* KTcO₂F in I4₁/amd, no. 141: r²SCAN+rVV10 E_f -1.96 eV atom⁻¹
* NaBaCoFeO4 in Pc: r²SCAN cell volume per atom 15.1 Å³/atom
* LiFeSe₂ in I4̄2d, no. 122: HSE06 computed E_g^dir 2.31 eV, theoretical density 3.92 g cm⁻³
* HfTaN₃ in R3c, no. 161: HSE06 computed E_g^dir 2.78 eV